LDA gives the TiWO4 (100) surface [I-4m2] (5.8 Å film) a mean NN distance of 1.864 angstrom, a vertical distance between the film's topmost and bottommost nuclei of 5.715 angstrom and a minimum interatomic distance of 1.767 angstrom.
PBE gives a neutral As vacancy (6-fold site) in WAs2 [C2/m] (36-atom cell) a density of states within about 0.4 eV of the Fermi energy of 0.479 states/eV per atom.
PW91 gives germanium at the tin position (site 2 of 2) in Sn2NiAg5 [Pmm2] (25% Ge) a density of states within about 0.4 eV of the Fermi energy of 0.359 states/eV per atom.
PBE gives the ZnHgCd3Te5 (11-20) surface [R3m] (6.9 Å film) a surface energy σ of 0.19 J/m².